DFT results

| Crystal | Symmetry | Case | Theory | E<sub>ads</sub> of CO (HSE06) [eV] |
|---|---|---|---|---|
| ordered Ge<sub>0.5</sub>Si<sub>0.5</sub>S<sub>2</sub>(110) surface | I-4 | - | the study of adsorption in HSE06 (starting from r2SCAN+rVV10's structures) | -0.18 |
| Mn<sub>3</sub>Si<sub>2</sub>Se<sub>6</sub>(0001) surface | P-31c | - | the study of adsorption in HSE06 (starting from r2SCAN+rVV10's structures) | -0.55 |
| LaGdO2 | R-3m | (0001) surface, slab: large | the study of adsorption in HSE06 (starting from r2SCAN's structures) | -2.45 |
| RbYTe<sub>2</sub>(0001) surface | P6<sub>3</sub>/mmc | slab: large | the study of adsorption in HSE06 (starting from r2SCAN+rVV10's structures) | -0.19 |
| Cu3SI | P21 | (001) surface | the study of adsorption in HSE06 (starting from r2SCAN+rVV10's structures) | 0.02 |
| K4UO5 | I4/m | (001) surface, slab: large | the study of adsorption in HSE06 (starting from r2SCAN's structures) | -0.88 |
| ordered AgGa<sub>0.5</sub>Al<sub>0.5</sub>O<sub>2</sub>(10-10) surface | P-3m1 | - | the study of adsorption in HSE06 (starting from r2SCAN's structures) | -0.37 |
| Ba6Mn5O16 | Cmce | (010) surface | the study of adsorption in HSE06 (starting from r2SCAN+rVV10's structures) | -0.20 |
| Ag<sub>2</sub>CdGeTe<sub>2</sub>S<sub>2</sub>(100) surface | C2 | - | the study of adsorption in HSE06 (starting from r2SCAN+rVV10's structures) | -0.13 |
| NaSbI4 | P2/c | (100) surface, slab: large | the study of adsorption in HSE06 (starting from r2SCAN+rVV10's structures) | 0.01 |
| Hf<sub>6</sub>PtAl<sub>2</sub>(11-21) surface | P-62m | - | the study of adsorption in HSE06 (starting from r2SCAN's structures) | -3.602 |
| MgZrBi | P4/nmm | (001) surface | the study of adsorption in HSE06 (starting from r2SCAN's structures) | -0.454 |